DFT results

At the RPBE//rev-vdW-DF2 level, the MoO(C$_{2}$H$_{5}$)Cl$_{3}$ adsorbate on Mo(110) (remark: the same calculation in rev-vdW-DF2 missed its lab check; some starts fell apart, so it may be short-lived) shows a reaction energy of formation from solid molybdenum and the gases CH$_{4}$, HCl, H$_{2}$O and H$_{2}$ of -1.63 eV.

At the transition-state theory on optB88-vdW//r2SCAN+rVV10 level, the reaction O-[C8H11O2Si]* + HfCp(NMe2)3 → O-Hf(C5H5)(NMe2)2* + [C8H11O2Si]NMe2 (HfCp(NMe2)3 = (cyclopentadienyl)tris(dimethylamido)hafnium) at a full inhibitor layer of trimethoxy(phenyl)silane (bound by SiPh(OMe)3 + H* → SiC8H11O2* + CH4O; 2.1 per nm²), less one molecule per cell, on amorphous SiO$_{2}$ with 4.1×10¹⁴ OH/cm² (1.45 nm² cell, gas at 10 Pa) (remark: not checked against measurements; an unconfirmed saddle; one patch of a glass that a learned potential made; the reference layer relaxed to a lower form; the slab has a lower form; with estimated vibrations) shows a log10 of the net turnover frequency in s⁻¹ at 150 °C, neglecting competing reactions of -10.4, a log10 of the net turnover frequency in s⁻¹ at 250 °C, neglecting competing reactions of -8.2 and a log10 of the net turnover frequency in s⁻¹ at 350 °C, neglecting competing reactions of -7.4.

At the DFT (r2SCAN) level, interstitial H in amorphous InGaZnO4 of low density (4.75 g/cm³) (charge -1, with H bonded to Ga at 1.54 Å, and 2.80 Å from the nearest O) (remark: a learned potential made the glass; this method's wavenumbers just missed their lab check) shows a harmonic ν$_{max}$ of H of 1983 cm-1 and a Q$_{B}$(H) of -0.36 e.

At the optB88-vdW//rev-vdW-DF2 level, the reaction Al(N(CH3)2)2* → Al(N(CH3)2)* + N(CH3)2* on Al-terminated Al3Ta(110) (remark: this method puts whole depositions too far uphill) shows a surface reaction energy ΔE, each adsorbate in its own cell of 0.50 eV.

At the r2SCAN+rVV10 level, the reaction Ru(chd)(CO)3 → C9H7O3Ru* + H* (by C-H scission; Ru(chd)(CO)3 = tricarbonyl(1,3-cyclohexadiene)ruthenium) at a full inhibitor layer of trimethoxy(propyl)silane (bound by Si(nPr)(OMe)3 → SiC6H15O3* + ½ H2; 1.9 per nm²) on bare Ru(0001) (1.57 nm² cell) (remark: an unconfirmed saddle; the inhibitors move aside, over an unknown barrier) shows a partial charge of the reacting Ru atom at the transition state from Bader analysis of 0.07 e, a partial charge of the reacting C atom at the transition state from Bader analysis of -0.11 e and a partial charge of the reacting H atom at the transition state from Bader analysis of -0.10 e.

At the r2SCAN+rVV10 level, a substrate-free HfO$_{2}$ film 8 cation layers thick, cut parallel to the (112) plane of the tetragonal P42/nmc crystal (indexed on a 3.6 × 3.6 × 5.2 Å cell, with 1 H2O taken up on each face per 36 Å² cell) (remark: not checked against measurements; it may have no barrier to the lower form; sensitive to the arrangement of H; only metastable) shows an average bond distance in metal layer 7 counting from the face with the higher vacuum energy of 2.101 angstrom and an average bond distance in metal layer 8 counting from the face with the higher vacuum energy of 2.075 angstrom.

According to RPBE on rescaled r2SCAN geometries, an unsupported (110) film with a thickness of 1.06 nm, made of AlIr in Pm$\bar{3}$m, #221 (5 atomic layers, with 7.9 N atoms/nm² adsorbed in an ordered layer on the top face) (remark: this method missed its lab check on elements' work functions) has a mean work function φ (upper and lower surfaces) of 5.31 eV.

According to harmonic transition-state theory on r2SCAN+rVV10//rev-vdW-DF2, the reaction SiH3Br* → SiH2Br* + H* on W(110) (remark: the same calculation in rev-vdW-DF2 missed its lab check on barriers; it probably has a faster way to split) has a log10 k$_{f}$(200 °C) in s⁻¹ of 12.9, a log10 k$_{f}$(300 °C) in s⁻¹ of 12.9, a log10 k$_{f}$(400 °C) in s⁻¹ of 12.9, a log10 of the reverse rate constant in s⁻¹ at 300 °C, per site at unit coverages of 8.9 and a log10 of the probability of reaction per surface impingement from the gas at 300 °C of 0.0.